Computed values

Crystal & Symmetry & Theory & Result \\
\hline
HfTi7 & P63/mmc & r²SCAN & density 5.85 g/cm3; formation energy with respect to competing phases 92 meV per atom; cohesive energy (E_coh) 4.81 eV atom⁻¹; density of states at the Fermi level 1.18 per eV per atom \\
Pd2Au2MoTe5 & P-3 & r2SCAN+rVV10 & density 9.35 g/cm3; formation energy with respect to competing phases 70 meV per atom; cohesive energy (E_coh) 3.71 eV atom⁻¹; density of states at the Fermi level 0.36 per eV per atom \\
LaMnFeGaGe & Imm2 & r²SCAN & density 6.79 g/cm3; formation energy with respect to competing phases 119 meV per atom; cohesive energy (E_coh) 4.16 eV atom⁻¹; density of states at the Fermi level 0.41 per eV per atom \\
Ba3YInSb4 & Pnnm & r²SCAN & density 5.29 g/cm3; formation energy with respect to competing phases 40 meV per atom; cohesive energy (E_coh) 3.68 eV atom⁻¹ \\
Sn4Sb3 & R-3m & r2SCAN+rVV10 & density 6.87 g/cm3; cohesive energy (E_coh) 3.19 eV atom⁻¹; density of states at the Fermi level 0.305 per eV per atom \\
NdRu2O5 & Pnma & r²SCAN & density 7.69 g/cm3; formation energy with respect to competing phases 36 meV per atom; density of states at the Fermi level 0.19 per eV per atom \\
Co2RuGa4 & P4/mmm & r²SCAN & density 8.70 g/cm3; cohesive energy (E_coh) 4.10 eV atom⁻¹; density of states at the Fermi level 0.327 per eV per atom \\
CoAl2Si & P21/c & r²SCAN & density 4.35 g/cm3; formation energy with respect to competing phases 59 meV per atom; cohesive energy (E_coh) 4.44 eV atom⁻¹; density of states at the Fermi level 0.29 per eV per atom \\